Calculated properties

compound	space group	method	remark	mean distance from the Se site to its first shell of neighbours [Å]
indium lithium selenide InLiSe	C2/m, #12	PBEsol	-	2.495
SiSeBr2	C2/m, #12	rVV10	-	2.263
indium aluminum gallium selenide In2AlGaSe6	Cm, #8	PBE	-	2.613
gallium aluminum selenide GaAlSe3	C2/m, #12	r²SCAN	-	2.509
beryllium mercury zinc selenide BeHg3Zn2Se6	Cm, #8	r²SCAN	-	2.526
Li4GeSiSe6	Cm, #8	PBE	-	2.488
HfGeSi2Se8	P3m1, #156	r²SCAN	doubtful: the result may have an error that comes from the set-up or the analysis	2.332
Sc2GaAlSe6	Cm	r²SCAN	-	2.574
niobium selenide Nb2Se5	P2/m, #10	PBEsol	-	2.527
Cu2P2Se7	C2/m	PBEsol	-	2.309
sodium lithium manganese selenide NaLiMn2Se4	Pm, #6	PBE	-	2.660
indium aluminum selenide InAlSe3	Cm, #8	PBE+D3(BJ)	-	2.679
SnSi2Se6	C2, #5	PBE	-	2.317
KInH2Se2	Pm, #6	PBEsol	-	1.500
Ta3SbSe10	Pm, #6	PBE	-	2.694